First-principles data

compound & space group & case & method & remark & result \\
\hline
zinc-blende CdTe & F-43m & Ru on Cd's site, net spin 4 μB at charge 0 and 3 μB at charge -1 & DD-r2SCAN + one-dimensional multiphonon theory with HSE06 coupling & depends on where the coupling is taken; such values missed their lab check badly, and real capture can be far faster & σ$_{n}$ (direct multiphonon, 300 K, q = 0) 4.4e-22 cm² \\
amorphous ternary oxide containing indium and zinc in a mole ratio of 1 to 2 & - & O atom (neighbours Zn at 2.04 Å (which has 4 O), Zn at 2.08 Å (4 O), In at 2.19 Å (4 O), In at 2.20 Å (6 O); 2.49 Å from the defect) at an O vacancy (charge +2; the missing O was bonded to 4 In; nearest metals In at 2.4 Å, In at 2.4 Å, In at 2.5 Å, In at 2.7 Å and Zn at 3.0 Å) & r2SCAN with a full core hole & such values missed their lab check; a learned potential made the glass; the structure isn't a minimum in HSE06 & ΔE$_{onset}$ (O K-edge XAS, relative to the same atom without the defect) 0.16 eV; defect-induced shift of the same atom's O K-edge absorption centroid -0.49 eV \\
an N vacancy near the interface of pseudomorphic Al0.5Ga0.5N on GaN(0001) & - & 4.2 Å into the GaN from interface 1, the Ga face, (0001), of GaN against Al0.5Ga0.5N, at a site bonded to 4 Ga & HSE & one site in one model & net spin moment, q = +3 0.00 μ_B; shortest Ga–Ga internuclear distance across the vacancy with defect charge q = +3 3.88 Å \\
hydroxylated wurtzite ZnO(0001) with a bridging OH density of 5.6 × 10¹⁴ cm⁻² & - & Zn atom (in C2H5OZn; bonded to O, and to 2 O of the surface) of the adsorbed product of the step O-ZnEt* + N2O → O-Zn(OEt)* + N2 (earlier: ZnEt2 binds at O-H and loses Et as C2H6), coverage 0.92 × 10¹⁴ cm⁻² & PBEsol ΔSCF on r2SCAN+rVV10 geometries & its lab check passed, but had no case like this; the slab has an unscreened polarization field; the slab's own field lowers the top's lines by roughly 0.2 eV against the substrate's; the product may have lower forms & binding energy offset of the zinc 2p3/2 photoemission peak from the substrate's own peak 0.63 eV \\